{"formula": "CaHN", "sg": "I4mm", "case": "on the lattice of SrHN", "xc": "HSE06", "theoretical smallest valence-to-conduction band gap at the same k-point [eV]": 2.625}